amorphous In39Sn38Ga23 oxide / r2SCAN+rVV10 (remark: a learned potential made the glass) / harmonic specific heat at 500 K: 0.452 J/(g K) / harmonic specific heat at 600 K: 0.467 J/(g K)
Co0.66Hf0.16Nb0.11Ta0.07 glass / DFT-r2SCAN (remark: a learned potential made the glass; some cells are partly ordered) / harmonic specific heat at 500 K: 0.270 J/(g K) / harmonic specific heat at 600 K: 0.272 J/(g K)
Ta0.5Bi0.26Nb0.24O2.24 glass / r2SCAN+rVV10 (remark: a learned potential made the glass) / harmonic specific heat at 100 K: 0.139 J/(g K) / harmonic specific heat at 150 K: 0.198 J/(g K) / harmonic specific heat at 200 K: 0.243 J/(g K) / harmonic specific heat at 250 K: 0.277 J/(g K) / harmonic specific heat at 300 K: 0.302 J/(g K) / harmonic specific heat at 400 K: 0.335 J/(g K)
Ti0.77Hf0.23O2 glass / r2SCAN+rVV10 (remark: a learned potential made the glass) / harmonic specific heat at 100 K: 0.181 J/(g K) / harmonic specific heat at 150 K: 0.291 J/(g K) / harmonic specific heat at 200 K: 0.380 J/(g K) / harmonic specific heat at 250 K: 0.448 J/(g K) / harmonic specific heat at 300 K: 0.497 J/(g K) / harmonic specific heat at 400 K: 0.561 J/(g K)
Zn0.46In0.26Zr0.15Ga0.13O1.345 glass / r2SCAN+rVV10 (remark: a learned potential made the glass) / harmonic specific heat at 500 K: 0.510 J/(g K) / harmonic specific heat at 600 K: 0.525 J/(g K)
amorphous Sn31Zn30Si24Ga15 oxide / r2SCAN+rVV10 (remark: a learned potential made the glass) / harmonic specific heat at 500 K: 0.568 J/(g K) / harmonic specific heat at 600 K: 0.591 J/(g K)
amorphous Hf95La5 oxide / r2SCAN+rVV10 (remark: a learned potential made the glass) / harmonic specific heat at 500 K: 0.319 J/(g K) / harmonic specific heat at 600 K: 0.330 J/(g K)
Si0.64B0.36 glass (2.424 g/cm3) / r2SCAN+rVV10 (remark: a learned potential made the glass) / harmonic specific heat at 500 K: 0.992 J/(g K) / harmonic specific heat at 600 K: 1.03 J/(g K)
Ge0.15Te0.35Se0.5 glass / r2SCAN+rVV10 (remark: a learned potential made the glass) / harmonic specific heat at 100 K: 0.195 J/(g K) / harmonic specific heat at 150 K: 0.225 J/(g K) / harmonic specific heat at 200 K: 0.240 J/(g K) / harmonic specific heat at 250 K: 0.247 J/(g K) / harmonic specific heat at 300 K: 0.251 J/(g K) / harmonic specific heat at 400 K: 0.256 J/(g K)
amorphous Zr51Hf29Lu12Ti8 oxide / r2SCAN+rVV10 (remark: a learned potential made the glass) / harmonic specific heat at 500 K: 0.427 J/(g K) / harmonic specific heat at 600 K: 0.441 J/(g K)
Fe0.5Ta0.5 glass / DFT-r2SCAN (remark: a learned potential made the glass) / harmonic specific heat at 100 K: 0.138 J/(g K) / harmonic specific heat at 150 K: 0.171 J/(g K) / harmonic specific heat at 200 K: 0.186 J/(g K) / harmonic specific heat at 250 K: 0.194 J/(g K) / harmonic specific heat at 300 K: 0.199 J/(g K) / harmonic specific heat at 400 K: 0.204 J/(g K)
amorphous As31Si13Se56 / r2SCAN+rVV10 (remark: a learned potential made the glass) / harmonic specific heat at 500 K: 0.340 J/(g K) / harmonic specific heat at 600 K: 0.344 J/(g K)
amorphous 43.4HfO2-16.4Al2O3-15.1La2O3-25TiO2 (mol%) / r2SCAN+rVV10 (remark: a learned potential made the glass) / harmonic specific heat at 100 K: 0.155 J/(g K) / harmonic specific heat at 150 K: 0.234 J/(g K) / harmonic specific heat at 200 K: 0.297 J/(g K) / harmonic specific heat at 250 K: 0.344 J/(g K) / harmonic specific heat at 300 K: 0.380 J/(g K) / harmonic specific heat at 400 K: 0.425 J/(g K)
Se0.6As0.2Te0.2 glass / r2SCAN+rVV10 (remark: a learned potential made the glass) / harmonic specific heat at 100 K: 0.212 J/(g K) / harmonic specific heat at 150 K: 0.245 J/(g K) / harmonic specific heat at 200 K: 0.260 J/(g K) / harmonic specific heat at 250 K: 0.268 J/(g K) / harmonic specific heat at 300 K: 0.272 J/(g K) / harmonic specific heat at 400 K: 0.277 J/(g K)
Hf0.56Al0.35Si0.09O1.825 glass / r2SCAN+rVV10 (remark: a learned potential made the glass) / harmonic specific heat at 500 K: 0.431 J/(g K) / harmonic specific heat at 600 K: 0.449 J/(g K)
Zn0.46In0.31Zr0.23O1.385 glass / r2SCAN+rVV10 (remark: a learned potential made the glass) / harmonic specific heat at 500 K: 0.499 J/(g K) / harmonic specific heat at 600 K: 0.512 J/(g K)
amorphous In56Sn20Mg19Si5 oxide / r2SCAN+rVV10 (remark: a learned potential made the glass) / harmonic specific heat at 500 K: 0.478 J/(g K) / harmonic specific heat at 600 K: 0.493 J/(g K)
Sn0.78Al0.22O1.89 glass / r2SCAN+rVV10 (remark: a learned potential made the glass) / harmonic specific heat at 100 K: 0.158 J/(g K) / harmonic specific heat at 150 K: 0.245 J/(g K) / harmonic specific heat at 200 K: 0.315 J/(g K) / harmonic specific heat at 250 K: 0.369 J/(g K) / harmonic specific heat at 300 K: 0.409 J/(g K) / harmonic specific heat at 400 K: 0.462 J/(g K)
W0.57Mo0.12B0.31 glass / DFT-r2SCAN (remark: a learned potential made the glass) / harmonic specific heat at 100 K: 0.103 J/(g K) / harmonic specific heat at 150 K: 0.132 J/(g K) / harmonic specific heat at 200 K: 0.152 J/(g K) / harmonic specific heat at 250 K: 0.165 J/(g K) / harmonic specific heat at 300 K: 0.175 J/(g K) / harmonic specific heat at 400 K: 0.187 J/(g K)
amorphous Zr65Ta35 oxide / r2SCAN+rVV10 (remark: a learned potential made the glass) / harmonic specific heat at 500 K: 0.447 J/(g K) / harmonic specific heat at 600 K: 0.463 J/(g K)
amorphous Ge40Te42Se18 / r2SCAN+rVV10 (remark: a learned potential made the glass) / harmonic specific heat at 100 K: 0.195 J/(g K) / harmonic specific heat at 150 K: 0.224 J/(g K) / harmonic specific heat at 200 K: 0.237 J/(g K) / harmonic specific heat at 250 K: 0.244 J/(g K) / harmonic specific heat at 300 K: 0.248 J/(g K) / harmonic specific heat at 400 K: 0.252 J/(g K)
Sb0.52Te0.48 glass / r2SCAN+rVV10 (remark: a learned potential made the glass) / harmonic specific heat at 500 K: 0.199 J/(g K) / harmonic specific heat at 600 K: 0.199 J/(g K)
Sn0.62Zn0.38O1.62 glass / r2SCAN+rVV10 (remark: a learned potential made the glass) / harmonic specific heat at 500 K: 0.472 J/(g K) / harmonic specific heat at 600 K: 0.487 J/(g K)
amorphous Si61Al15Zr13B11 oxynitride with 45% N / r2SCAN+rVV10 (remark: a learned potential made the glass) / harmonic specific heat at 100 K: 0.200 J/(g K) / harmonic specific heat at 150 K: 0.339 J/(g K) / harmonic specific heat at 200 K: 0.462 J/(g K) / harmonic specific heat at 250 K: 0.566 J/(g K) / harmonic specific heat at 300 K: 0.653 J/(g K) / harmonic specific heat at 400 K: 0.783 J/(g K)